Formula	Space group	System	Theory	Remark	Smallest-magnitude principal value of the ¹¹⁵In hyperfine tensor [MHz]	Principal ¹¹⁵In hyperfine coupling constant of intermediate magnitude [MHz]	Largest-magnitude principal component of the indium-115 hyperfine interaction [MHz]
bixbyite In2O3	Ia-3	vacancy of In next to a vacancy of O, charge 0, spin 1/2, on the In site with 6 O at a mean 2.19 Å, about C1 symmetry, nucleus: In with 6 O at 2.09 to 2.22 Å, 2.17 Å from the atom with the most spin	HSE	this charge is never the stable one; the isotropic part lacks core polarization	-100	-103	-111
InGaZnO4	P2/m	complex formed by silicon at the gallium position and a vacant zinc site, Ga and Zn ordered in rows, charge 0, spin 1/2, about C1 symmetry, nucleus: In with 6 O at 2.10 to 2.28 Å, 4.59 Å from the atom with the most spin	HSE	this charge is never the stable one; the isotropic part lacks core polarization	-12.9	-14.1	-14.3